DFT results

[r2SCAN0] Ba8Au2P2TeSeS2 in Pm (remark: doubtful: it includes the strain energy of another functional's geometry): mixing enthalpy with respect to Pm Ba4AuPSeS and Pm Ba4AuPTeS = -12.72 meV per atom